compound	case	method	remark	result
OH-covered monoclinic HfO2(-111) (2.3 terminal OH nm⁻², 2.3 bridging OH nm⁻²)	band of the bend of OH bonded to Hf (one mode per cell) at the reacting site before the step O-H* + HfCl4 → O-HfCl3* + HCl, in-plane cell area of 1.3 nm²	r2SCAN+rVV10	not checked against measurements	per-cell infrared absorption intensity for light polarized normal to the surface 28 km/mol
hydroxylated alpha-Al2O3 (0001) carrying 15.3 × 10¹⁴ bridging OH/cm²	band of the O-H stretch of weakly hydrogen-bonded OH bonded to two Al (one mode per cell) at the reacting site after the step O-H* + O-HfCl3* → (O)2HfCl2* + HCl (earlier: HfCl4 binds at O-H and loses Cl as HCl), in-plane cell area of 1.4 nm²	r2SCAN+rVV10	not checked against measurements; the product may have lower forms	per-cell infrared absorption intensity for light polarized normal to the surface 96 km/mol
(2×1) phase of H-covered Si(001)	band of the Si-H stretch of SiH bonded to three Si (one mode per cell) at the reacting site after the step BH3(g) + H* → BH2* + H2(g) (at a surface Ge atom next to Si), in-plane cell area of 2.4 nm²	GGA-PBEsol	not checked against measurements; the product may have lower forms; rough, from few k-points	integrated IR absorption intensity per cell, summed over both in-plane polarisations 13 km/mol
GaN(10-10) with all Ga on-top sites singly occupied by OH and all N on-top sites by H	band of the antisymmetric Ga-N stretch of NH bonded to three Ga (mixed with the skeletal bend at NH bonded to three Ga; skeletal bend at Ga bonded to three N and O; 11 modes per cell), in-plane cell area of 1.0 nm²	rev-vdW-DF2	not checked against measurements; less sure, as it couples to atoms that were held	per-cell infrared absorption intensity for light polarized normal to the surface 1.9 km/mol
α-cristobalite SiO2(101) surface with 4.9 single silanol groups per nm²	band of the antisymmetric N-C stretch of CH3 bonded to N (mixed with the rock of CH3 bonded to C; rock of CH3 bonded to N; one mode per cell) at the reacting site after the step O-H* + Mo(NtBu)2(NMe2)2 → O-Mo(NtBu)2(NMe2)* + HNMe2, in-plane cell area of 1.6 nm²	r2SCAN+rVV10	not checked against measurements; the product may have lower forms	per-cell infrared absorption intensity for light polarized normal to the surface 0.3 km/mol
AlN(10-10) with all Al on-top sites singly occupied by NH2 and all N on-top sites by H	band of the N-H stretch of weakly hydrogen-bonded NH bonded to three Al (6 modes per cell), in-plane cell area of 0.9 nm²	r2SCAN+rVV10	not checked against measurements	per-cell infrared absorption intensity for light polarized normal to the surface 96 km/mol
Ge(100)-(2×1), with one OH and one H on each dimer, and every OH on the same side of the row	band of the O-H stretch of OH bonded to Ge (4 modes per cell) at the reacting site before the step O-H* + HfCl4 → O-HfCl3* + HCl, 1.3 nm² cell	GGA-PBEsol	not checked against measurements	per-cell infrared absorption intensity for light polarized normal to the surface 65 km/mol
β-Si3N4(0001) with 6.0 NH2 and 6.0 NH per nm²	band of the bend of NH bonded to Mo and N (the lower in wavenumber of 2 such; one mode per cell) at the reacting site after the step N-MoF5* + N2H4 → N-MoF4(NHNH2)* + HF (earlier: MoF6 binds at N-H and loses F as HF; one surface proton had also moved), 1.5 nm² cell	rev-vdW-DF2	not checked against measurements; the product may have lower forms; less sure, as it couples to atoms that were held	per-cell infrared absorption intensity for light polarized normal to the surface 0.9 km/mol
adsorbate-free Ru(0001)	band of the antisymmetric C-H stretch of CH3 bonded to Ru and Si (2 modes per cell) at the reacting site before the step Cl* + SiMe3* → SiMe3Cl (earlier: SiMe3Cl dissociates at its bond to Cl), in-plane cell area of 1.0 nm²	GGA-PBEsol	not checked against measurements	per-cell infrared absorption intensity for light polarized normal to the surface 0.7 km/mol
hydroxylated (010) β-Ga2O3 (OH coverage: 5.8 nm⁻² terminal, 5.8 nm⁻² bridging)	band of the bend of OH bonded to two Ga (the highest in wavenumber of 6 such; 2 modes per cell), in-plane cell area of 1.4 nm²	rev-vdW-DF2	not checked against measurements	per-cell infrared absorption intensity for light polarized normal to the surface 0.0 km/mol
clean Si0.25Ge0.75(001)-2×1	band of the Si-Ge stretch of GeH3 bonded to Si (mixed with the motion of the slab's own bonds; one mode per cell) at the reacting site after the step GeH4(g) → GeH3* + H* (at the two atoms of one dimer (bare Si and bare Si)), 2.5 nm² cell	GGA-PBEsol	not checked against measurements; the product may have lower forms; rough, from few k-points	integrated IR absorption intensity per cell, summed over both in-plane polarisations 0.1 km/mol